DFT results

Crystal	Symmetry	Method	avg. NN distance at the Mg site (4 neighbors) [Å]
InLaMgSe₂Te	Pm	r2SCAN	2.701
Mg₆S₄SeTe	Cm	r2SCAN	2.533
Mg2HgZnS4	Cm	HSE06	2.446
CsMg2I5	C2	r2SCAN	2.737
Mg₂ZnO₃ (magnesium zinc oxide)	P2₁/m	r²SCAN+rVV10	2.024
Cd₃MgSeTe₃	Cm	HSE06	2.750
Ag₂MgSe₂SnTe₂	C2	r2SCAN	2.714
GeMgSe₄Sn₂	Pm	r²SCAN+rVV10	2.694
Mg2HgS2Te	Cm	PBEsol	2.571
Mg₅S₂SeTe₂	Cm	HSE06	2.616